Simulation summary

1. AgIn3Ga2S4Se4 [P-4]: BLYP ΔE_mix vs. P-42m AgIn5S4Se4 and P-42m AgGa5S4Se4 2.848 meV/atom